First-principles data

According to PBE+D3, Au2CuIn3Sn6 (P3m1) ((0001) in-plane biaxial strain of +1.6%, no out-of-plane cell relaxation) has a DOS near EF (about ±0.4 eV) of 0.460 states/eV per atom.